Simulation summary

MnFe2Al [No. 216]; DFT-PBEsol (remark: doubtful); DOS near EF (about ±0.4 eV) 0.872 states/eV per atom; spin polarisation of the electronic states near the Fermi level 16.63 %; highest spin magnetic moment among all atomic sites 2.178 μB